Simulation summary

[HISS] O-deficient site (V_O) with added Cl close to the a-HfO₂/a-SiO₂ interface, 5.5 Å into the amorphous HfO2 from interface 1 (remark: one site in one model; a metastable level in HSE06; the glass itself may hold the carrier; the same calculation in HSE06 missed its lab check): Fermi level above the amorphous HfO₂ VBM at which charge states +2 and +1 have equal formation energy = 0.90 eV